When monoclinic TiAl4 (C2/m) is calculated with PBE, the cell length a is 9.767 angstrom, the lattice parameter b is 3.277 angstrom, the c lattice constant is 6.845 angstrom, the density is 3.182 g/cm3, the mean NN distance is 2.710 angstrom and the conventional unit-cell parameter β is 132.1 °. When Sb substituting for Se (site 3 of 5) in CdZn4Se5 (R3m) (6.67% Sb) is calculated with PBEsol, the cell length a is 4.056 angstrom, the c lattice constant is 50.20 angstrom, the ⟨d⟩ from the doped site to its 4 NNs is 2.562 angstrom and the ΔV/V (per-atom volumes) is 1.465 %.